{"compound": "reaction Rh(cod)(Cp)* + O* → Rh(cod)* + cyclo[CH(O)CHCHCHCH]* on Rh(100)", "system": "cod: 1,5-cyclooctadiene", "method": "optB88-vdW//rev-vdW-DF2", "remark": "the same calculation in rev-vdW-DF2 missed its lab check; the path may rise further; the barrier may be too low, as DFT didn't follow the whole path; only an estimate, as no saddle converged", "activation barrier from reactants adsorbed at infinite separation [eV]": 0.58}
{"compound": "otherwise clean AlN(11-20)", "system": "reaction H2(g) + C2H5* → H* + C2H6(g) (exchange with a surface group; the molecule's H atom bonds to the surface group's C atom, and the rest of the molecule stays on the surface) at a surface Al atom, a neighbouring N bears H, 1.07 nm² cell", "method": "rev-vdW-DF2//r2SCAN+rVV10", "remark": "not checked against measurements", "binding energy of the reactant to the surface (negative if bound) [eV]": -0.16, "ΔE from infinitely separated reactants to infinitely separated products [eV]": -0.18}
{"compound": "a-In–Ga–Zn–O with cation ratio In:Ga:Zn = 2:1:1", "system": "O atom (bonded to 2 Ga and 1 Zn; 3.43 Å from the defect) at interstitial H (charge +1; as a hydroxyl; nearest metals Ga at 2.4 Å, Ga at 2.6 Å, Ga at 2.8 Å, In at 3.1 Å and Zn at 3.1 Å)", "method": "LAK on r2SCAN geometries", "remark": "such values missed their lab check; a learned potential made the glass", "¹⁷O NMR quadrupolar coupling parameter C_Q [MHz]": -4.47}
{"compound": "Si-decorated Σ19 (116)/[1-10] STGB in BCC W", "system": "occupying W lattice sites, 3.23 solutes per nm²", "method": "PBEsol + SOC + Landauer transport", "remark": "the same calculation in r2SCAN missed its lab check on pure metals' clean boundaries; the functionals differ widely on the added resistance; may not be converged", "excess specific resistance relative to the clean boundary [fΩ m²]": 0.2, "area-normalized resistance [fΩ m²]": 1.62, "mean electron reflectance [%]": 56.8, "Landauer conductance per unit area [×10¹⁵ S/m²]": 0.3509}
{"compound": "otherwise H-covered diamond(001)-2×1", "system": "reaction B(CH3)3(g) → B(CH3)2* + CH3* (dissociative adsorption) at the two atoms of one dimer (bare C and bare C), surface supercell of 1.01 nm²", "method": "transition-state theory on HSE06-D3(BJ)//r2SCAN+rVV10", "remark": "r2SCAN+rVV10 missed its lab check on barriers", "log10 r (r in s⁻¹ per free site), from the gas phase at 1 Torr and 700 °C": -2.7, "log10 r (r in s⁻¹ per free site), from the gas phase at 1 Torr and 900 °C": -2.3, "log10 r (r in s⁻¹ per free site), from the gas phase at 1 Torr and 1100 °C": -2.0, "log10 of the rate constant in s⁻¹ from the adsorbed state at 700 °C": 6.8, "log10 of the rate constant in s⁻¹ from the adsorbed state at 900 °C": 7.3}
{"compound": "a-In–Ga–Zn–O with cation ratio In:Ga:Zn = 2:1:2", "system": "O atom (neighbours Zn at 1.86 Å (which has 4 O), Zn at 1.92 Å (4 O), In at 1.99 Å (4 O); 2.61 Å from the defect) at interstitial H (charge -1; as H on metal; nearest metals Zn at 1.7 Å, Zn at 1.8 Å, In at 3.0 Å, Ga at 3.0 Å and In at 3.2 Å)", "method": "LAK ΔSCF on r2SCAN geometries", "remark": "not checked against measurements; a learned potential made the glass; usually not the lowest form at this charge; without the cell's charged background, about 0.2 eV higher per unit of positive charge", "O 1s XPS binding energy shift vs. the mean over O atoms in the defect-free film [eV]": -0.12}
{"compound": "pristine (010) facet of β-phase Ga2O3", "system": "surface Ga atom (bonded to 4 O; 1.8 Å below the adsorbate-free surface's top heavy atom) beside reacted Si2Cl6 (split into Cl4Si2 (on O) and 2 × Cl (on Ga)), adsorption density 0.73 nm⁻²", "method": "PBEsol ΔSCF on r2SCAN+rVV10 geometries", "remark": "its lab check passed, but had no case like this; the surface is metastable, as it has a lower form; other products may be lower", "Ga 2p3/2 chemical shift referenced to the substrate's own Ga 2p3/2 line [eV]": 0.80}
{"compound": "unsupported (001) nanosheet comprising 6 cationic layers of antipolar Pbca-Hf0.5Zr0.5O2", "system": "hkl relative to a 10.0 Å × 5.2 Å × 5.1 Å cell, alternating Hf and Zr cation planes, each surface covered with 2 HF per 53 Å² cell", "method": "r2SCAN+rVV10", "remark": "not checked against measurements; the bare film is only metastable", "energy of adsorption on the initially bare film, per HF (negative when energetically favoured) [eV]": -2.986}
{"compound": "c-BN", "system": "N_B defect, charge +1, spin 1/2, about C3v symmetry, nucleus: N with 4 B at 1.55 to 1.57 Å, 2.4 Å from the atom with the most spin, mean of 3 alike", "method": "PBEsol on HSE06 geometries", "¹⁴N isotropic hyperfine coupling constant [MHz]": 5.58, "axial part b of the ¹⁴N hyperfine interaction (A∥ = a_iso + 2b) [MHz]": 1.40, "¹⁴N quadrupole coupling constant e²qQ/h [MHz]": -0.16, "N↑ − N↓ in the atom's Voronoi cell [electrons]": 0.023}
{"compound": "gas-phase ligand exchange Ru(C2H5)Cp(CO)2 + Al(CH3)3 → Ru(C2H5)(CH3)(CO)2 + Al(CH3)2Cp", "method": "ωB97X-V", "new Ru–C bond length in the first product [Å]": 2.07, "MBO of the newly formed Ru–C bond in product 1": 1.06, "first product's Hirshfeld charge on ruthenium [e]": 0.33}
{"compound": "wurtzite Zn0.67Mg0.33O(0001) film sandwiched between C-terminated TiC(111) electrodes under short-circuit conditions", "system": "single-domain film 8 cation planes thick, less abundant cation ordered in zigzag chains, TiC in the rock-salt structure strained to match the film", "method": "r2SCAN+rVV10", "remark": "not checked against measurements", "algebraically smaller principal strain of the electrode made commensurate with the film (compression negative) [%]": 6.0, "first principal strain ε1 of the electrode lattice-matched to the film (tension positive) [%]": 6.1}
{"compound": "LaCl3(10-10)", "system": "reaction La* + 3 Cl* + 3 H(Me2amd)(g) → La vacancy + La(Me2amd)3(g) + 3 HCl(g) (Me2amd = N,N'-dimethylacetamidinate) at a top La atom (originally bonded to 8 Cl), 1.96 nm² cell", "method": "RPBE//r2SCAN+rVV10", "remark": "r2SCAN+rVV10 missed its lab check on which materials etch", "total reaction energy per atom removed [eV]": 4.23}
{"compound": "V_O defect in amorphous In-Nb oxide, In/Nb = 5/1", "system": "EF − E_CBM = 0, Δμ = 0 with respect to ½O2", "method": "r²SCAN", "remark": "a learned potential made the glass; not checked against measurements; single trapped electrons weren't searched, and may be lower in hybrids; some of its traps are shallow in r2SCAN, and may ionise in a larger cell; at some sites another trap is over 1 eV lower", "σ(E_f) over sites, q = 0 [eV]": 0.59}
{"compound": "hydroxyl-terminated wurtzite ZnO(0001) with bridging OH at a surface density of 5.6 nm⁻²", "system": "surface O atom (bonded to H and Zn, and to Ga of the adsorbate; 0.4 Å above the adsorbate-free surface's top heavy atom) beside the adsorbed product of the step O-H* + O-GaMe2* → (O)2GaMe* + CH4 (earlier: GaMe3 binds at O-H and loses Me as CH4), adsorption density 0.92 nm⁻²", "method": "r2SCAN ΔSCF on r2SCAN+rVV10 geometries", "remark": "its lab check passed, but had no case like this; the slab has an unscreened polarization field; the slab's own field lowers the top's lines by roughly 0.2 eV against the substrate's; the product may have lower forms", "O 1s BE (vs. E_vac of the adsorbate-free surface, one-point calibration to experiment) [eV]": 534.71, "O 1s chemical shift referenced to the substrate's own O 1s line [eV]": 1.43, "initial-state O 1s chemical shift referenced to the substrate signal [eV]": 0.38}
{"compound": "amorphous oxide of Ga and Zn in the atomic ratio 5:1", "system": "mean spectrum of 8 random O atoms, no defects, quench #7, broadening = 1 eV, energy calibrated to expt. ZnO peak", "method": "r2SCAN with half a core hole", "remark": "such values missed their lab check; a learned potential made the glass", "oxygen K-edge XAS onset (0.25 Mb cross-section threshold) [eV]": 532.71, "normalized first moment of the O K-edge XAS spectrum over 528–548 eV [eV]": 539.52, "energy of the absorption maximum in the single-peaked O K-edge spectrum [eV]": 538.4}
{"compound": "monoclinic HfO2", "system": "nearest-neighbor N_i–Ti_Hf pair, total magnetic moment 1 μB for q = -2 and 0 μB for q = -3, metastable configuration at q = -2", "method": "HISS", "remark": "one charge is never the lowest (negative U); the same atoms are lower as another defect; the host also self-traps holes; such values missed their lab check", "emission FWHM at 0 K for hole capture in charge state -3 [eV]": 0.55}